Crystal & Space group & Method & Result \\
\hline
GaTi$_4$N$_3$ & P6$_3$/mmc & r2SCAN & root mean square Fermi velocity 2.88 10⁵ m/s \\
Li$_8$Pb$_3$ & R$\bar{3}$m & r2SCAN & root mean square Fermi velocity 7.73 10⁵ m/s; intermediate-to-minimum plasma frequency ratio 1.7 \\
Nb2BN & Cmcm & r2SCAN & root mean square Fermi velocity 5.84 10⁵ m/s; ω$_p$,max/ω$_p$,min 1.82 \\
Rh4ZnB3 & Pmmm & r2SCAN & root mean square Fermi velocity 6.01 10⁵ m/s \\
BaRhP & P2$_1$3 & r2SCAN & root mean square Fermi velocity 4.16 10⁵ m/s \\
KBaPd$_4$Bi$_4$ & P4mm & r2SCAN & root mean square Fermi velocity 5.15 10⁵ m/s; intermediate-to-minimum plasma frequency ratio 2.2 \\
Mn$_3$NiH & P$\bar{4}$m2 & r2SCAN & root mean square Fermi velocity 2.74 10⁵ m/s \\
Ni3Sb & Pmmn & r2SCAN & root mean square Fermi velocity 4.12 10⁵ m/s; ω$_p$,max/ω$_p$,min 1.39 \\
FeIr$_7$ & P4/mmm & r2SCAN & root mean square Fermi velocity 4.81 10⁵ m/s \\
NbMnSi & P$\bar{6}$2m & r2SCAN & root mean square Fermi velocity 1.79 10⁵ m/s; majority-minus-minority spin difference in the squared Drude plasma frequency Δ(ω_p²) 0.0 eV² \\
ReGa2Al & P42/mnm & r2SCAN & root mean square Fermi velocity 2.09 10⁵ m/s \\
Li2MnP2 & I-42d & r2SCAN & root mean square Fermi velocity 3.61 10⁵ m/s; majority-minus-minority spin difference in the squared Drude plasma frequency Δ(ω_p²) 4.4 eV² \\
YScGe$_2$ & Amm2 & r2SCAN & root mean square Fermi velocity 5.05 10⁵ m/s; ω$_p$,max/ω$_p$,min 2.70 \\
CsTi$_4$Cu$_2$Bi$_2$ & P4/mmm & r2SCAN & root mean square Fermi velocity 3.05 10⁵ m/s; intermediate-to-minimum plasma frequency ratio 9.7 \\
Tc$_5$Si$_3$ & I4/mcm & r2SCAN & root mean square Fermi velocity 2.32 10⁵ m/s \\
Ir$_3$PtB & P3m1 & r2SCAN & root mean square Fermi velocity 4.94 10⁵ m/s \\